Within r²SCAN, chlorine at the (001) twist boundary (Σ5) of fcc iridium (taking the place of iridium atoms, 2.71 solute atoms per square nanometre) is found to have a minimum Cl–Ir separation of 2.24 Å, a Bader-analysis charge state of the chlorine solute (negative = electrons gained) of -0.36 e and a solute-induced expansion normal to the boundary (relative to the clean boundary) of 0.06 Å.